Calculated properties

compound	system	method	remark	core-level Ru 3d5/2 binding-energy shift (relative to the substrate's own line) [eV]
pristine RuAl (110) facet	surface Ru atom (bonded to H, 6 Al and 4 Ru; level with the adsorbate-free surface's top heavy atom; one of 2 alike) beside intact adsorbed Zr(NMe2)4, coverage = 1.00/nm2	RPBE ΔSCF on r2SCAN+rVV10 geometries	its lab check passed, but had no case like this	-0.12